Simulation summary

Calculations on LiIn7Ge7O24(SO4) in P1 (no spin) with DFT-r2SCAN yield a mean atomic volume of 12.8 Å3/atom.
Calculations on orthorhombic InGa4Sb5 in Imm2 with DFT-HSE06 yield a mean atomic volume of 30.1 Å3/atom.
With r²SCAN+rVV10, we obtain for orthorhombic PbSn9O20 in Cmmm a mean atomic volume of 12.2 Å3/atom.
Calculations on Ta3Co4Si4 in Immm with DFT-r2SCAN yield a mean atomic volume of 12.8 Å3/atom.